Simulation summary

We ran DFT (PBEsol) on monoclinic GaGe₃In₂ [Pm, #6] (remark: doubtful: the cell and its end members may not have kept one structure) and found that its energy of mixing from InGa2 and InGe2 in the I4/mmm structure is 12.71 meV/atom.